Computed values

Task: estimate the PBEsol result for trigonal MgZn5Te6 (magnesium zinc telluride) in No. 156 (+0.8% (10-10) biaxial strain).
Answer: energy relative to the unstrained cell 0.977 meV/atom and mean in-plane stress, positive in tension 0.677 GPa

Task: estimate the r2SCAN result for tetragonal CuAlSnSe4 (copper aluminum tin selenide) in No. 82 ((001) biaxial strain, ε_∥ = +2%, ε_⊥ = 0).
Answer: energy relative to the unstrained cell 4.899 meV/atom and mean in-plane stress, positive in tension 1.486 GPa

Task: estimate the PBEsol result for rhombohedral ZnMg3S3Se in No. 160 (+1% (11-20) biaxial strain).
Answer: energy relative to the unstrained cell 1.377 meV/atom and mean in-plane stress, positive in tension 0.982 GPa

Q: What does r2SCAN give for Bi2O2Se in I4/mmm (+1% uniaxial strain along [100])?
A: The energy relative to the unstrained cell is 0.759 meV/atom and the uniaxial stress, positive in tension is 1.289 GPa.

Task: estimate the CHGNet 0.3.0 (machine-learned potential) result for trigonal Si3C in No. 164 (uniaxially strained by +3% along [11-20]) (remark: doubtful: it relaxed to a cell whose proportions differ from the given one's by over 8%).
Answer: energy relative to the unstrained cell 4.520 meV/atom and uniaxial stress, positive in tension 3.871 GPa

Task: estimate the PET-OMAD-S (machine-learned potential) result for tetragonal CaCuPtSi2 (calcium copper platinum silicide) in No. 119 (-1.2% (001) biaxial strain).
Answer: energy relative to the unstrained cell 2.087 meV/atom and mean in-plane stress, positive in tension -1.526 GPa

Task: estimate the r2SCAN result for half-Heusler TiIrAs (-1% (001) biaxial strain).
Answer: energy relative to the unstrained cell 2.602 meV/atom and mean in-plane stress, positive in tension -2.317 GPa

Task: estimate the GFN1-xTB (tight binding) result for B3 BeTe (uniaxially strained by -1.5% along [110]).
Answer: energy relative to the unstrained cell 2.306 meV/atom and uniaxial stress, positive in tension -2.329 GPa

Task: estimate the MACE-MPA-0 (machine-learned potential) result for rhombohedral LiAuH2 (lithium gold hydride) in No. 166 (uniaxially strained by -2% along [11-20]).
Answer: energy relative to the unstrained cell 0.417 meV/atom and uniaxial stress, positive in tension -0.592 GPa

Q: What does vdW-DF-cx give for tetragonal InAl2N3 (indium aluminum nitride) in No. 119 (+1% (001) biaxial strain)?
A: The energy relative to the unstrained cell is 1.440 meV/atom and the mean in-plane stress, positive in tension is 1.967 GPa.

Q: What does PBEsol give for orthorhombic ordered Si0.5Ge0.25Sn0.25 in No. 42 (uniaxially strained by +0.5% along [001])?
A: The energy relative to the unstrained cell is 0.145 meV/atom and the uniaxial stress, positive in tension is 0.427 GPa.

Q: What does r2SCAN give for monoclinic Cs2KRbPt2C4 in No. 8 (-3% (010) biaxial strain)?
A: The energy relative to the unstrained cell is 27.77 meV/atom and the mean in-plane stress, positive in tension is -5.677 GPa.

Task: estimate the MEAM (force field) result for orthorhombic intermetallic Co4Ni in No. 71 (-1.2% (100) biaxial strain).
Answer: energy relative to the unstrained cell 3.481 meV/atom and mean in-plane stress, positive in tension -4.252 GPa

Q: What does rVV10 give for monoclinic ordered In0.5Al0.5Cl3 in No. 5 (-0.5% (001) biaxial strain)?
A: The energy relative to the unstrained cell is 0.275 meV/atom and the mean in-plane stress, positive in tension is -0.359 GPa.

Task: estimate the WC result for Al4PAs3 in R3m (+2% biaxial strain in the (0001) plane).
Answer: energy relative to the unstrained cell 8.786 meV/atom and mean in-plane stress, positive in tension 3.100 GPa

Q: What does bond-order (force field) give for rhombohedral ordered Cd0.25Zn0.75Te in No. 160 (ε = +4.5% along [11-20], all other strain components zero)?
A: The energy relative to the unstrained cell is 11.88 meV/atom and the uniaxial stress, positive in tension is 2.948 GPa.

Task: estimate the r2SCAN result for orthorhombic Mg2ZnO3 (magnesium zinc oxide) in No. 71 (strained +2.4% in shear between [010] and [100]).
Answer: energy relative to the unstrained cell 2.293 meV/atom and shear stress 3.244 GPa

Q: What does PBEsol give for rhombohedral GaN (gallium nitride) in No. 160 (+1.6% (0001) biaxial strain)?
A: The energy relative to the unstrained cell is 7.632 meV/atom and the mean in-plane stress, positive in tension is 6.546 GPa.

Task: estimate the PET-OMat-S+D3(BJ) (machine-learned potential) result for rock-salt NaF in No. 225 (+1.5% (111) biaxial strain).
Answer: energy relative to the unstrained cell 1.520 meV/atom and mean in-plane stress, positive in tension 1.294 GPa

Q: What does r2SCAN give for tetragonal intermetallic BaCa4Cd in No. 123 (+3% (001) biaxial strain) (remark: doubtful)?
A: The energy relative to the unstrained cell is 5.426 meV/atom.

Q: What does PET-OMat-S (machine-learned potential) give for tetragonal ordered Mg0.5Zn0.5Te in No. 115 ((100) biaxial strain, ε_∥ = +1.5%, ε_⊥ = 0)?
A: The energy relative to the unstrained cell is 3.986 meV/atom and the mean in-plane stress, positive in tension is 1.261 GPa.

Q: What does HISS give for hexagonal Mn2Ge (manganese germanide) in No. 194 (strained +3% in shear between [0001] and [11-20]) (remark: doubtful)?
A: The energy relative to the unstrained cell is 1.161 meV/atom and the shear stress is 0.684 GPa.

Task: estimate the PBEsol result for Li2PbGeS3Se in Cm (+2% biaxial strain in the (010) plane).
Answer: energy relative to the unstrained cell 3.647 meV/atom and mean in-plane stress, positive in tension 1.338 GPa

Q: What does PBEsol give for GaAl3N4 in P-43m (+1.5% biaxial strain in the (001) plane, other dimensions held)?
A: The energy relative to the unstrained cell is 6.018 meV/atom and the mean in-plane stress, positive in tension is 6.206 GPa.